Crystal, Space group, Theory, Remark, Mixing enthalpy with respect to Fm-3m Mg2Ge and Fm-3m Sr2Ge [meV/atom]
SrMg3Ge2, Pn-3m, DFT (LDA), doubtful: it includes the strain energy of another functional's geometry, 146.3